Calculated properties

At the HSE06 level, Pd₆SiSb₂(101̄0) (P6̄2m, #189) (6.0 Å thick film) shows a density of states within about 0.2 eV of the Fermi energy of 0.426 states/eV per atom.
At the mBEEF level, Ga₂AlN₃(1 1 0) (C222₁, #20) (12.7 Å thick film) shows a CBM depth below vacuum of 5.7 eV.
According to r2SCAN+D3(BJ), ZrSe3 (P21/m) has a ΔE_f of -1.3 eV per atom.
According to HSE06, the point defect Al_Ga⁰ in CaPd₄Ga₂Al (R3̄m, #166) (32-site supercell) has a density of states within about 0.4 eV of the Fermi energy of 0.248 states/eV per atom.
At the rVV10 level, ZrNb₂C₂(1 0 0) (Immm, #71) (9.7 Å thick film) (remark: doubtful: it includes the strain energy of another functional's geometry) shows a surface energy per unit area of 3.2 J/m^2.
According to r2SCAN+rVV10, Mn substituting for In in InBi (P4/nmm) (1 in 16) (remark: doubtful) has a ΔE_sub of 0.8 eV.
According to MVS, Mo₃PtSe₃STe₄ (Cm, #8) has a density of states within about 0.4 eV of the Fermi energy of 0.296 states/eV per atom.
According to PBEsol, the point defect Cᵢ⁰ in CrNi₇ (Fm3̄m, #225) (32-atom cell, Ni-rich growth conditions) has an energy of formation of 0.5 eV.
According to optPBE-vdW, Zn₃S₂Te(101̄0) (P6₃mc, #186) (3.4 Å thick film) has a CBM depth below vacuum of 3.9 eV.
At the r2SCAN level, the point defect Y_Ga⁰ (5-fold site) in YGa₆ (P4/nbm, #125) (28-site supercell) shows a density of states within about 0.4 eV of the Fermi energy of 0.305 states/eV per atom.
At the HSE06 level, the (001) surface of BaNCOI (Pnma) (11.8 Å film) shows a CBM depth below vacuum of 1.4 eV.
According to DSH, the point defect V_Zn⁰ (site 1 of 2) in MgZn₆O₇ (R3, #146) (28-site supercell) has a calculated HOMO-LUMO energy gap ΔE_HL of 1.691 eV, a total magnetization of the cell of 2 μ_B and a largest local magnetic moment (spin contribution) of 0.799 μ_B.
At the r2SCAN+D3(BJ)-ATM level, the (010) surface of Mg5VO6 (C2/m) (9.0 Å film) (remark: doubtful: it includes the strain energy of another functional's geometry) shows a surface energy per unit area of 2.5 J/m^2.
According to rVV10, the point defect Ga_Pt⁰ in Pt₃GaO₈ (R3̄m, #166) (vs. pure elements, 24 atoms/cell) has an energy of formation of -2.1 eV.
According to N12, CsZn₄PAs₂ (P4/mmm, #123) has a calculated energy band gap of 0.0 eV.
At the r2SCAN+rVV10 level, the point defect Co_Ir (site 2 of 3) in Sc₃Ir₂Ni (P3̄m1, #164) (substitution level 1/12) shows a ΔE_sub of 1.7 eV.
At the r2SCAN+rVV10 level, MgCoAs (Pnma, #62) shows a density of states within about 0.4 eV of the Fermi energy of 0.580 states/eV per atom.
At the HISS level, La₃Pd₂NiSn₃ (P31m, #157) shows a density of states within about 0.4 eV of the Fermi energy of 0.256 states/eV per atom.
At the PBEsol level, a (101) slab of RuCo₄Al₅ (parent-cubic {510} orientation, thickness of about 11 Å, with replacement of the outermost aluminum by copper) shows a total magnetic moment per atom of 0.2 μ_B/atom.
At the BLYP level, the point defect P_N in c-boron nitride (substitution level 1/27) (remark: doubtful: it includes the strain energy of another functional's geometry) shows a ΔE_sub of 6.4 eV.
According to HSE06, the point defect Pb_Ag in Ag₃Te (Pm3̄m, #221) (substitution level 1/24) (remark: doubtful) has a ΔE_sub of 0.4 eV.
According to BEEF-vdW, a (100) slab of YFe₄Ge₂ (ca. 7 Å thick, outermost germanium exchanged for lead) has a work function φ of 4.4 eV.
At the r2SCAN+SOC level, AlBiS₂(0 1 0) (P2/c, #13) (10.5 Å thick film) shows a density of states within about 0.2 eV of the Fermi energy of 0.118 states/eV per atom.
At the PBEsol level, GaAlNAs (P222₁, #17) shows a bulk modulus K of 108 GPa.
At the EV93 level, the (110) surface of RhGaSb (F-43m) (8.6 Å film) shows a density of states within about 0.2 eV of the Fermi energy of 0.498 states/eV per atom.
According to optB88-vdW, a sheet of Hf3Se2 (I4/mmm) (1 layer) has a ΔE_f of -0.9 eV per atom.
According to r2SCAN, the point defect Pd_Sb⁰ in Ti₈PdSi₂Sb₄ (C2, #5) (30-site supercell) has an average outward movement of the atoms coordinating the defect site of -0.043 Å and a maximum atomic displacement in the host lattice of 0.147 Å.
According to PET-OMat-S (machine-learned potential), CaMg₂Cu₄ (I4/mmm, #139) (remark: without LO-TO splitting) has a highest phonon wavenumber at q = 0 (without LO–TO splitting) of 394 1/cm.
According to HSE06, Mg₆CrWN₈ (Cm, #8) has a calculated density of 4.294 g/cm³, a ⟨d_NN⟩ of 1.896 Å, a lattice parameter along the a axis of 9.232 Å, a length of lattice vector b of 7.058 Å, a unit cell dimension c of 5.862 Å and a ∠(a, c) of the conventional cell of 91.33 °.
At the HSE06 level, the point defect Co_Hg in cinnabar mercury telluride (substitution level 1/12) shows a unit cell dimension c of 10.37 Å, a ⟨d⟩ from the doped site to its 2 NNs of 2.652 Å and a ΔV/V (per-atom volumes) of -2.709 %.
At the r2SCAN level, the point defect P_Si (site 2 of 2) in Ti₅Pt₅Ge₃Si₂ (Cm, #8) (substitution level 1/6) shows a lattice parameter along the a axis of 7.243 Å, a length of lattice vector b of 4.182 Å, a unit cell dimension c of 17.25 Å, a ⟨d⟩ from the doped site to its 4 NNs of 2.543 Å and a ΔV/V (per-atom volumes) of -0.019 %.
At the HISS+SOC level, ScIrO4 (P21/c) (remark: doubtful) shows a calculated minimum direct band gap of 1.403 eV.